Calculated properties

ordered GaSb0.5As0.5(320) (space group Pna21) was studied in r2SCAN+rVV10, where its surface energy per unit area equals 0.67 J m-2.